DFT results

tetragonal Y5GeS4 [I4/m, tetragonal]; r2SCAN; room-temperature resistivity 22 μΩ·cm
orthorhombic GaZn5Rh6 [Cmmm, orthorhombic]; PBEsol; room-temperature resistivity 4 μΩ·cm
orthorhombic Hf2N (dihafnium nitride) [Pnnm, orthorhombic]; r2SCAN; room-temperature resistivity 28 μΩ·cm
monoclinic Bi8Pt3Rh [P2/m, monoclinic]; r2SCAN; room-temperature resistivity 19 μΩ·cm
tetragonal Cu3GeSe4 [I-42m, tetragonal]; r2SCAN; room-temperature resistivity 30 μΩ·cm
hexagonal Pt2LaB [P6222, hexagonal]; r2SCAN; room-temperature resistivity 49 μΩ·cm
orthorhombic CdPd2Sr2 [Immm, orthorhombic]; PBEsol; room-temperature resistivity 11 μΩ·cm
TiV2C3 [C2/m]; r2SCAN; room-temperature resistivity 39 μΩ·cm
cubic InCu2Th [Fm-3m, cubic]; r2SCAN; room-temperature resistivity 24 μΩ·cm
trigonal In3Pd2 [P-3m1, trigonal]; r2SCAN; room-temperature resistivity 9 μΩ·cm
rhombohedral Pt4La3 [R-3, rhombohedral]; r2SCAN; room-temperature resistivity 81 μΩ·cm
rhombohedral PdRh [R-3m, rhombohedral]; PBEsol; room-temperature resistivity 10 μΩ·cm
HfZrN2 [R-3m]; PBEsol; room-temperature resistivity 13 μΩ·cm
trigonal Sn2Se3 (tin sesquiselenide) [P-3m1, trigonal]; r2SCAN; room-temperature resistivity 121 μΩ·cm
tetragonal CuPd3Hf2 [P4mm, tetragonal]; r2SCAN; room-temperature resistivity 10 μΩ·cm
orthorhombic Ti3B3N [Cmcm, orthorhombic]; r2SCAN; room-temperature resistivity 37 μΩ·cm
monoclinic Pt3NiSi4 [Pm, monoclinic]; r2SCAN; room-temperature resistivity 22 μΩ·cm
Hf4AlC3 [P63/mmc]; r2SCAN; room-temperature resistivity 20 μΩ·cm
Ti2Pd3Pt3 [P63/mmc]; r2SCAN; room-temperature resistivity 38 μΩ·cm
ZnTi3N2 [P63/mmc]; PBEsol; room-temperature resistivity 41 μΩ·cm
hexagonal tungsten carbide [P-6m2, hexagonal]; r2SCAN; room-temperature resistivity 13 μΩ·cm [experimental value: resistivity 20 μΩ cm (δ-WC, hexagonal)]
CaY [R-3m]; PBEsol; room-temperature resistivity 97 μΩ·cm
hexagonal ZnCaGe [P63/mmc, hexagonal]; r2SCAN; room-temperature resistivity 62 μΩ·cm
monoclinic ZrSc2Te4 [C2/m, monoclinic]; PBEsol; room-temperature resistivity 61 μΩ·cm
Ca2Rh3Si5 [C2/c]; r2SCAN; room-temperature resistivity 107 μΩ·cm
orthorhombic TlZr3O [Cmcm, orthorhombic]; PBEsol; room-temperature resistivity 56 μΩ·cm
monoclinic Er3Ca2Te6 [C2/m, monoclinic]; PBEsol; room-temperature resistivity 34 μΩ·cm
H-phase AlTi2N; PBEsol; room-temperature resistivity 18 μΩ·cm [experimental value: resistivity 35.002 μΩ cm (MAX phase, polycrystal, conductivity of a pellet)]
tetragonal In5Li2 [P4/mbm, tetragonal]; r2SCAN; room-temperature resistivity 20 μΩ·cm
tetragonal TiSc4N5 [I4/mmm, tetragonal]; PBEsol; room-temperature resistivity 25 μΩ·cm
CaPd5Si [P4/mmm]; r2SCAN; room-temperature resistivity 8 μΩ·cm
hexagonal SnZnLu [P63/mmc, hexagonal]; r2SCAN; room-temperature resistivity 24 μΩ·cm